[r2SCAN+U+rVV10] Cl8 Cs1 Cu2 Ni1 (P-3): volume magnetization μ0M = 0.041 T, DOS spin polarization at EF = -100 %
[r2SCAN meta-GGA] ordered Mg₀.₅Zn₀.₅Ag (Imm2): plasma frequency ωp = 7.24 eV, vF,rms = 12.5 ×10⁵ m/s, resistivity–mean free path product (ρλ) = 12.3 ×10⁻¹⁶ Ω m², minimum plasma frequency = 5.75 eV, maximum plasma frequency = 7.89 eV, ρλ along the most favorable axis = 10.9 ×10⁻¹⁶ Ω m²
[r2SCAN+rVV10] CsBaVSe4 (P21/m): electron effective mass along b = 2.4 mₑ, effective electron mass at 6° to the a direction = 3.6 mₑ, effective mass of electrons at an angle of 6° to the normal of the ab plane = 5.4 mₑ
[r2SCAN meta-GGA] Ga4 Ni2 Rh1 Sr1 (R-3m): per-atom electron population of the occupied Ga(4p) states = 2.3, Ga 4p-band center vs. EF (occupied states) = -3.37 eV